According to HSE, AuRh₄Ti₃ [R3̄m] (remark: doubtful: it includes the strain energy of another functional's geometry) has a formation energy per atom of -0.89 eV per atom.
At the DFT-LDA level, BiSb5Se6Te3 [Cm] (remark: doubtful: it includes the strain energy of another functional's geometry) shows a formation energy per atom of -0.19 eV per atom.
According to r²SCAN, GaB₄As₂P₂Sb [P1] has a formation energy per atom of -0.12 eV per atom.
At the rSCAN level, W₃P₂N [P6̄2c] (remark: doubtful: it includes the strain energy of another functional's geometry) shows a formation energy per atom of -0.11 eV per atom.